crystal  case  functional  remark  −E_form per atom of the adsorbed cluster, relative to isolated adatoms (positive = stable) [eV]  E_b/n relative to isolated gas-phase atoms (positive = bound) [eV]  energy to split into supported clusters of 4 and 2 atoms [eV]
cluster of 6 Ti atoms on a MoS2 monolayer  putative global minimum, unreacted with the surface  HSE06+D3(BJ)//r²SCAN+rVV10  the same calculation in r2SCAN+rVV10 missed its lab check; rests on an intact structure that is metastable against reacting with the surface  1.02  3.43  1.64